Compound; Functional; Remark; E_c − E_F at the interface [eV]; E_F − E_v at the interface [eV]
Ti2GaN(10-11)/CaTe(100) interface; r²SCAN+rVV10 with HSE06 band edges; this method failed a lab check: a barrier's change between two metals on one substrate; 0.44; 1.58